Simulation summary

Crystal & Space group & Method & Remark & Result \\
\hline
PdNiSn$_{2}$ & P-3m1, #164 & DFT (r2SCAN) & - & incompressibility 121 GPa \\
ordered InP$_{0.5}$As$_{0.5}$ & R-3m, #166 & DFT (r2SCAN) & - & elastic Debye temperature θ$_{D}$ 282.5 K \\
NaAu2 & Fd-3m & DFT-PBEsol & without LO-TO splitting & highest Γ-point phonon frequency 208 cm-1 \\
Cd$_{2}$BeSeTe$_{2}$ & I-4m2, #119 & DFT (r2SCAN) & - & harmonic mean of the directional hole effective masses 0.270 m_0 \\